Simulation summary

NiSeO3 (Pnma), neutral Ni vacancy, 40-atom cell / HSE12 (remark: not the ground state) / calculated max. energy gap near EF 1.779 eV / calculated energy separation between the highest filled and lowest empty states 1.135 eV / total spin magnetic moment of the cell 12 μ_B / highest spin magnetic moment among all atomic sites 1.793 μ_B
palladium metaarsenate (P-31m), (11-20) surface plane, 4.9 Å thick / PBEsol / conduction band minimum below the vacuum level 5.72 eV
MgSc₂Si₂ (P4/mbm), Y(Sc), substituted fraction x = 1/12 / PET-OMat-S (machine-learned potential) / substitutional energy -0.05 eV
TaCo₃ (P6₃/mmc), (10-10) surface plane, 8.8 Å thick / PBEsol / WF 4.53 eV
CoGa₄Al (I4/mcm), Ga(Al) (q = 0), pure-element reservoirs, 24-atom supercell / HSE06 (remark: doubtful: it includes the strain energy of another functional's geometry) / formation energy E_f 0.21 eV
SrPdAl3 (I4mm), (100) surface, 10.8 Å film / r2SCAN / avg. NN distance rNN 2.676 Å / geometric slab thickness excluding atomic radii 8.925 Å / minimum distance between any two atoms 2.472 Å
Ba₂SrSeO₆ (Fm-3m), Br(O), substituted fraction x = 1/24 / TM / calculated max. energy gap near EF 1.215 eV / calculated energy separation between the highest filled and lowest empty states 0.401 eV
Al₆P₂As₃Sb (P3m1) / HSE06 / calculated max. energy gap near EF 1.137 eV / calculated energy separation between the highest filled and lowest empty states 1.137 eV
RbLiTeCl₆ (P312), (11-20) surface plane, 9.9 Å thick / optB88-vdW (remark: doubtful: it includes the strain energy of another functional's geometry) / surface formation energy 0.41 J m⁻²
La5P4Sb (C2/m), neutral La vacancy (next to 6 P), 30-atom cell / BLYP / density of states N(E) averaged over approximately EF ± 0.4 eV 0.551 states/eV per atom
KBiSSe (R3m), neutral S vacancy, 28-atom cell, from the pure elements / r2SCAN / formation energy E_f 2.51 eV
ZrTi₄Ir (C2/m), (010) surface plane, 6.7 Å thick / r2SCAN+SOC (remark: doubtful: it includes the strain energy of another functional's geometry) / surface formation energy 1.98 J m⁻²